DFT results

formula	system	functional	remark	BE(Ru 3d5/2) relative to the Fermi edge with single-line experimental calibration [eV]	Ru 3d5/2 CLS relative to the substrate component [eV]	initial-state contribution to the Ru 3d5/2 core-level shift relative to the substrate peak [eV]	final-state relaxation term in BE(Ru 3d5/2) − BE(substrate Ru 3d5/2) [eV]
Ru(0001) (clean surface)	Ru atom (bonded to 5 C, and to 4 Ru of the surface) of intact adsorbed (benzene)(1,3-cyclohexadiene)ruthenium, surface coverage 0.99 nm⁻²	r2SCAN ΔSCF on r2SCAN+rVV10 geometries	its lab check passed, but had no case like this; partly dissociated, with a bond stretched by over 18%; less sure for a transition metal in a compound	279.79	-0.21	-0.37	0.16